Calculations on a single cobalt adatom on Cu(100) whose surface layer is a quarter Pb with transition-state theory on r2SCAN+rVV10 (remark: not checked against measurements; the adatom is metastable, as it's lower once it enters or rearranges the surface; the added element's arrangement is assumed) yield a k<sub>hop</sub> per path along the easiest direction (T = 25 °C) of 2800 s⁻¹, a k<sub>hop</sub> per path along the easiest direction (T = 100 °C) of 190000 s⁻¹, a k<sub>hop</sub> per path along the easiest direction (T = 250 °C) of 2.3e+07 s⁻¹ and a k<sub>hop</sub> per path along the easiest direction (T = 400 °C) of 3.4e+08 s⁻¹.